DFT results

BrCsO3(11-20) surface (R3m, No. 160), 16.1 Å thick layer
functional: r2SCAN
electron affinity: 2.20 eV

I4MoOTl (C2, No. 5), two-dimensional crystal, layer count 1
functional: HSE06
remark: not the ground state
electron affinity: 4.93 eV

BiNaSr, (10-10) slab, slab thickness of about 7 Å, surface indexed in the ordered cell
functional: EV93
electron affinity: 2.58 eV

ClNaO2(100) surface (C2/c, No. 15), 14.5 Å thick layer
functional: TASK
electron affinity: 1.37 eV

AsGeSe (C2/m, No. 12), two-dimensional crystal, layer count 1
functional: r2SCAN+D3(BJ)
electron affinity: 4.04 eV

AlInSe2(100) surface (P-1, No. 2), 14.8 Å thick layer
functional: HSE06
electron affinity: 3.69 eV

ilmenite NiTiO3 (R-3), (11-20) surface, 5.0 Å film
functional: LDA+U
remark: not the ground state
electron affinity: 4.67 eV

cadmium metastannate(010) surface (P21/m, No. 11), 11.4 Å thick layer
functional: SCAN
electron affinity: 4.86 eV

wurtzite GaP (P63mc), (11-20) surface, 7.7 Å film
functional: r2SCAN
electron affinity: 3.75 eV
observed: GaP (cubic, F-43m): electron affinity = 4 eV

Pb2SSe, two-dimensional crystal
functional: PBEsol
remark: doubtful
electron affinity: 3.07 eV

Li4O5U(110) surface (I4/m, No. 87), 14.2 Å thick layer
functional: r2SCAN+SOC
electron affinity: 3.36 eV

PbSn5Se6 (C2/m), (010) surface, 19.0 Å film
functional: HSEsol+SOC
electron affinity: 4.47 eV